First-principles data

compound; space group; theory; result; expt.
Ir2EuSi2; I4/mmm; rev-vdW-DF2; spin moment per Eu atom 6.60 μ_B; -
KEuPSe4; P21/m; PBE+D3; spin moment per Eu atom 6.75 μ_B; -
IrEuGe3; I4mm; revPBE+D3; spin moment per Eu atom 6.68 μ_B; -
EuSe2; I4/mcm; revPBE+D3; spin moment per Eu atom 6.68 μ_B; -
Eu3S4; I-43d; LDA; spin moment per Eu atom 6.39 μ_B; -
CdEuGeSe4; Ama2; vdW-DF2; spin moment per Eu atom 6.79 μ_B; -
fluorite EuF2; -; LDA; spin moment per Eu atom 6.67 μ_B; -
Eu; Im-3m; r²SCAN+D4; spin moment per Eu atom 7.28 μ_B; Eu (bcc, Im-3m): ordered moment = 5.9 μB (for Eu, neutron diffraction)
Ga2EuSe4; Fddd; r²SCAN+D4; spin moment per Eu atom 6.90 μ_B; -
double perovskite EuBa2SbO6; -; HSEsol; spin moment per Eu atom 5.85 μ_B; -
EuLi2GeS4; I-42m; HSEsol; spin moment per Eu atom 6.91 μ_B; -
rock salt EuSe; -; optB88-vdW; spin moment per Eu atom 6.78 μ_B; ordered moment = 6.96 μB (NaCl type, for Eu, extrapolated to 0 K)
rock-salt EuTe; Fm-3m; revPBE; spin moment per Eu atom 6.88 μ_B; ordered moment = 6.94 μB (NaCl type, for Eu, extrapolated to 0 K)
EuAuSb; P63/mmc; r²SCAN+D3; spin moment per Eu atom 6.89 μ_B; -
EuLiPSe4; Ama2; LDA; spin moment per Eu atom 6.70 μ_B; -
Eu2O6S; C2/c; HSE06; "spin moment per Eu atom 5.89 μ_B; spin moment per O atom 0.05 μ_B"; -
TiEuO3; Pm-3m; AM05; spin moment per Eu atom 6.59 μ_B; -
rock salt EuS; -; RPBE; spin moment per Eu atom 6.77 μ_B; -
ZnEu2Ge2OS6; P-421m; r2SCAN; spin moment per Eu atom 6.78 μ_B; -
tetragonal VEuO4; I41/amd; vdW-DF2; spin moment per Eu atom 6.05 μ_B; -
orthorhombic MnEuO3; -; r²SCAN0; "spin moment per Eu atom 5.90 μ_B; spin moment per Mn atom 3.34 μ_B"; -
Ru4EuSb12; Im-3; B3LYP; spin moment per Eu atom 6.97 μ_B; -
ZnEuGeS4; Fddd; HSEsol; spin moment per Eu atom 6.92 μ_B; -
EuWO4; I41/a; r²SCAN+rVV10; "spin moment per Eu atom 6.63 μ_B; spin moment per W atom 0.07 μ_B"; -
EuK2SiSe5; P21/c; revPBE; spin moment per Eu atom 6.83 μ_B; -